We ran r2SCAN meta-GGA on interstitial He (Heᵢ) diffusion in tetragonal TiAl₃ (I4/mmm) (remark: not checked against measurements) and found that its activation energy for migration in the (001) plane neglecting zero-point energy is 0.73 eV and its (001) in-plane migration barrier with zero-point correction is 0.68 eV.
We ran r2SCAN meta-GGA on an extra Rh atom in amorphous SiOₓ with x = 1.75 (charge 0, mean over cells' lowest sites) (remark: this method missed its lab check; the glass is a bond-switching model) and found that its d_min(Rh–X), X = any neighbouring atom is 2.16 Å.
We ran rev-vdW-DF2 on the band of the Si-H stretch of SiH bonded to three Si (2 modes per cell) beside the reacting site before the step SiHCl3(g) → SiHCl2* + Cl* (at two bonded surface atoms (bare Ge and bare Ge)) on otherwise H-covered Si(110) (1.3 nm² cell) and found that its ω_harm (intensity-weighted mean) is 2077 cm⁻¹.
When interstitial Mn (Mnᵢ) diffusion in rock-salt MgO (path: the lowest for long-range travel, charge +2) is calculated with HSE06 hybrid DFT (remark: a rival form or path lies close; not checked against measurements), the ΔV_m (> 0 if the migration barrier rises under compression) is 0.3 Å³.